First-principles data

Within r2SCAN+rVV10, the etch step *MoCl2 + *Cl → MoCl3(g) (the Mo is an adatom, and takes Cl from the terrace) on Mo(110) whose terrace holds 5.4 Cl atoms per nm² (1.12 nm^2 surface supercell) (remark: not checked against measurements; the open-shell product is less sure) is found to have a net reaction energy after product desorption of 5.10 eV and a negative of the adsorption energy of the gaseous product in its most stable adsorbed form found of 4.68 eV.